First-principles data

Compound	Symmetry	Case	Functional	Remark	Result
K₂GeF₆	P3̄m1	chlorine-on-fluorine substitution (Cl_F)	r2SCAN with HSE06 band edges	further charges may be stable	300 K emission peak width (FWHM) for capture of a CBM electron by the +1 charge state 0.86 eV
ThBi	Pm-3m	(100) surface, ending in half a plane of Bi over Th	r2SCAN+rVV10	-	surface relaxation Δz of the outer Bi atoms (relative to the slab center, outward positive) -0.21 Å
Al₃Os₂	I4/mmm	(101)-oriented surface, terminated by a half-occupied layer of Al, with Al and Os beneath	r²SCAN	-	γ_surf 2.70 J m-2
Cr₅Ba₅O₁₄	P3̄m1	(0001)-oriented surface, terminated by BaO (out of BaO₂), with Cr beneath and, on the other side, terminated by O (out of BaO₂), with Cr beneath	r²SCAN	-	avg. surface energy γs 1.03 J m-2; average isotropic surface stress (positive = tensile) -0.2 N/m
KCa₄B₃O₉	Ama2	beryllium-on-boron substitution (Be_B), Wyckoff site 4b, x = 0.25, y = 0.33, z = 0.82	HSE	-	ε(1+/0) − Ev 0.85 eV; Ec − ε(1+/0) 5.63 eV; ε(0/1-) − Ev 0.87 eV; Ec − ε(0/1-) 5.62 eV
rutile SnO2	P42/mnm	Cr on Sn's site	HSE	further charges may be stable	ZPL (h⁺ capture at q = -1) 1.66 eV; Franck-Condon shift dFC for capture of a hole by a center of charge -1 0.81 eV; ⟨ħω⟩ (h⁺ capture, initial q = -1) 78 meV; lower limit on the Huang–Rhys factor for hole capture by a center of charge -1 10.4; ΔEb (classical, nonradiative hole capture, q = -1) 0.22 eV; peak emission energy Eem for hole capture at charge -1 (if radiative) 0.85 eV
AlGaSb₂	P4̄m2	magnesium-on-gallium substitution (Mg_Ga)	HSE	-	ε(0/1-) − Ev 0.02 eV; Ec − ε(0/1-) 1.08 eV
BeCN₂	I4̄2d	silicon-on-nitrogen substitution (Si_N)	HSE	-	ε(3+/2+) − Ev 2.24 eV; Ec − ε(3+/2+) 3.56 eV; ε(0/1-) − Ev 3.69 eV; Ec − ε(0/1-) 2.11 eV
β-Ga₂O₃	C2/m	carbon–carbon complex (C_O–C_O)	r²SCAN	the host may rearrange around C_O(+2)	binding energy for C_O⁰ + C_O²⁺ → (C_O-C_O)²⁺ (energy released on pairing) 3.61 eV
NiMn4O8	C2/m	(20-1) surface, ending in half a plane of Ni over 2 O	r2SCAN+U	-	γ_surf 0.83 J m-2
LiSrSb	Pnma	(101) surface, ending in Li over Sb	r2SCAN+rVV10	-	surface relaxation Δz of the outer Li atoms (relative to the slab center, outward positive) -0.09 Å
AuY₄Te₃	Cmmm	(110)-oriented surface, terminated by a half-occupied layer of Te, with 2 Y beneath	r2SCAN+rVV10	-	azimuthally averaged tensile surface stress 0.1 N/m
Bi3Ga5O12	Ia-3d	Ga on Bi's site	r2SCAN with HSE06 band edges	further charges may be stable	ε(0/2-) − Ev 3.22 eV; Ec − ε(0/2-) 1.19 eV
Nb₁₃CuO₃₃	C2/m	oxygen vacancy (V_O), site multiplicity 4, Wyckoff letter i, coordinates 0.2, 0, 0.53	HSE	further charges may be stable; By its imaginary polar vibration the perfect crystal would distort at 0 K, and these numbers are for the undistorted form	ε(2+/1+) − Ev 1.97 eV; Ec − ε(2+/1+) 0.00 eV; ε(1+/0) − Ev 1.97 eV; Ec − ε(1+/0) 0.00 eV
stannite-type SnFeAg₂S₄	-	-	r²SCAN	-	magnetization M 0.00 μ_B/atom
Sn₅Se₆	C2/m	(001)-oriented surface, terminated by a half-occupied layer of Sn, with Se beneath	r2SCAN+rVV10	-	surface relaxation Δz of the outer Sn atoms (relative to the slab center, outward positive) -0.19 Å